Calculated properties

With r2SCAN, we obtain for a sheet of PdSnSe3 a work function of 5.3 eV.
With HSE06, we obtain for neutral Al_Ga (site 2 of 4) in Ga₄Al₄P₇As (No. 1) (32-atom supercell, elemental reference states) (remark: doubtful: it includes the strain energy of another functional's geometry) an E_f of -0.5 eV.
Calculations on Ru₂CuAl₃(101) surface (No. 123) (11.4 Å thin film) with r2SCAN+SOC (remark: doubtful: it includes the strain energy of another functional's geometry) yield a surface energy σ of 2.6 J/m2.
Calculations on LaO₃ (No. 63) with r2SCAN+D3(BJ)-ATM yield a V/N of 13 Å³/atom.
Calculations on NaLuO₂(10-10) surface (No. 166) (4.8 Å thin film) with r2SCAN yield an average nearest-neighbor distance of 2.098 Å, an extent of the slab's atomic coordinates along the surface normal of 5.048 Å and a minimum distance between any two atoms of 1.956 Å.
Calculations on Cd₂Zn₆SeSTe₆ (No. 8) with MACE-MPA-0+D3(BJ) (machine-learned potential) yield a bulk modulus B of 52 GPa.
Calculations on MnO (No. 189) with r2SCAN (remark: doubtful) yield an a-axis lattice constant of 5.295 Å.
With HSE06, we obtain for Bi_Sn (site 2 of 2) in Sn₂GeSiO₈ (No. 44) (substitution level 1/8) a calculated highest occupied to lowest unoccupied eigenvalue gap of 0.000 eV.
Calculations on Zn_Nb (site 1 of 3) in 4H-NbSe₂ (No. 187) (doped with 6.25% zinc) with LDA (remark: doubtful: the cells may differ in a second way, such as a distortion that only some of them made, so their differences needn't come from the stated change) yield an average DOS within approximately ±0.4 eV of the Fermi level of 0.688 states/eV per atom.
With r2SCAN, we obtain for V₈N (No. 136) a ΔEf of -0.4 eV atom⁻¹.
Calculations on neutral In_P (site 5 of 6) in InGaAl₄P₆ (No. 156) (simulation box of 36 atoms) with TASK (remark: doubtful) yield a calculated largest energy gap near the Fermi level of 0.613 eV.
With vdW-DF-cx, we obtain for CsSnSbBr₆ (No. 149) a calculated energy gap of 2.4 eV.
With HISS, we obtain for CoOsF₆(11-20) surface (No. 148) (10.4 Å thin film) a calculated energy gap of 2.7 eV.
With r2SCAN, we obtain for a film with its surfaces parallel to the (101) planes of Mg₃RhAg₂ (roughly 9 angstroms thick, using the ordered phase's crystallographic axes, outermost silver atoms replaced by zinc) a work function of 3.7 eV.
Calculations on Hf_Y in YSc₂ (No. 164) (substitution level 1/9) with PBEsol yield an average DOS within approximately ±0.4 eV of the Fermi level of 1.633 states/eV per atom.
Calculations on Ba₂V₂O₇(110) surface (No. 12) (6.2 Å thin film) with r2SCAN+rVV10 (remark: doubtful: the cells may differ in a second way, such as a distortion that only some of them made, so their differences needn't come from the stated change) yield a surface energy σ of 0.6 J/m2.